r²SCAN+rVV10 predicts that the reaction NH2* → NH2(g) (desorption of a radical) at a surface C atom on otherwise H-covered (000-1) surface of 4H-SiC (a neighbouring C bears H, 0.98 nm² cell) (remark: not checked against measurements) has an energy change on desorption of 3.31 eV. rev-vdW-DF2//r²SCAN+rVV10 predicts that the reaction In(CH3)2* → InCH3* + CH3(g) (desorption of a radical) at a surface As atom at the trench's edge on otherwise clean (001) surface of GaAs in the β2(2×4) structure (2.55 nm² cell) (remark: not checked against measurements; the surface rearranged as it relaxed) has an energy change on desorption of 2.54 eV.